Calculated properties

α-GeSe (No. 62), vanadium substitutional on Ge | r2SCAN+rVV10 (remark: this charge state isn't settled) | Bader charge on V for defect charge state q = -1: 1.15 e